According to rev-vdW-DF2, subsurface interstitial Si under the Ru(10-11) surface (1.5 Si atoms/nm², most stable site 2.15 to 4.3 Å deep) (remark: metastable, as a structure with a displaced host atom lies over 1 eV lower) has a height of Si above the clean surface's top atoms of -2.45 Å, a distance from Si to the nearest Ru of 2.20 Å and a Bader charge of Si of 1.26 e.